Q: What does spin-polarized r²SCAN+rVV10 on geometries relaxed without spin give for a shorted capacitor of polar (Pca21) Hf0.5Zr0.5O2 (001) between Ta-ended TaN(111) electrodes (8 cation planes thick, ordered alloy, rock-salt TaN strained to fit the film, abrupt single-domain model, polarization counted from cubic fluorite, with 1/2 O removed and 1/2 F added for each outermost cation at its top interface, polarized away from the top interface) (remark: not checked against measurements; an electrode reconstructed in the reference capacitor; includes any change in the interface's reconstruction)?
A: The energy change from the stoichiometric interface (relative to O2 and F2 at 0 K, uncorrected) is 0.83 eV per O replaced.

Task: estimate the PBEsol with a finer k-mesh on r²SCAN+rVV10 geometries result for a polar Pca2_1 ZrO2(001) slab between the Ti faces of two TiN(111) electrodes shorted together (8 cation planes thick, rock-salt TiN strained to fit the film, abrupt single-domain model, polarization counted from cubic fluorite, with 1/2 O removed and 1/2 F added for each outermost cation at its top interface, polarized toward the top interface) (remark: not checked against measurements; includes any change in the interface's reconstruction).
Answer: energy change from the stoichiometric interface (relative to O2 and F2 at 0 K, uncorrected) 0.58 eV per O replaced